a Mg2NbPd3(110) slab (space group P4/mmm) (film thickness 6.2 Å) was studied in HSE06 hybrid DFT (remark: doubtful: it includes the strain energy of another functional's geometry), where its surface formation energy equals 1.5 J/m².
Within TM, an As4La5S(110) slab (space group I4/mmm) (film thickness 9.1 Å) is found to have an average DOS within approximately ±0.2 eV of the Fermi level of 0.292 states/eV per atom.
a Co2IrRh(100) slab (space group I-4m2) (film thickness 5.4 Å) was studied in vdW-DF-cx, where its calculated electronic band gap equals 0.0 eV.
a NO2Zr5(110) slab (space group C2/c) (film thickness 9.8 Å) was studied in r2SCAN+rVV10, where its surface formation energy equals 2.0 J/m².
ζ-C3V4 was studied in BEEF-vdW (remark: doubtful: it includes the strain energy of another functional's geometry), where its E_f equals -0.5 eV per atom.
Pd substituting for Au in A15 V3Au (space group Pm-3n) (1 in 8) was studied in r2SCAN meta-GGA, where its a equals 4.840 Å, its average nearest-neighbor distance at the 12-coordinate dopant site equals 2.682 Å and its relative change in mean atomic volume equals -0.016 %.
ordered BeHg0.5Zn0.5Te0.5Se1.5 (space group Cm) was studied in DFT (PBEsol), where its conduction-band effective mass equals 0.11 m_e.
Within HSE06 hybrid DFT, an ultrathin sheet of Mo6NS11Se12Ta6 is found to have an average DOS within approximately ±0.4 eV of the Fermi level of 0.272 states/eV per atom.
a Ga3La(001) slab (space group C2/m) (film thickness 13.9 Å) was studied in r2SCAN meta-GGA, where its mean distance to the closest neighbouring atom equals 2.719 Å, its film thickness (nucleus to nucleus) equals 12.77 Å and its shortest interatomic distance equals 2.474 Å.
Within DFT-LDA, CsKNaP (space group P-3m1) is found to have an atomic volume of 31 A^3/atom.
A neutral Pt vacancy (site 2 of 5) in HfMn3Pt12 (space group P4/mmm) (32-atom cell) was studied in DFT (PBEsol) (remark: doubtful), where its total magnetization of the cell equals 24.52 μ_B.
A gallium-for-tin substitution in Au2PtSn3 (space group R-3c) (1/12 substitution) was studied in SOGGA (remark: doubtful: it includes the strain energy of another functional's geometry), where its substitution energy E_sub equals 0.2 eV.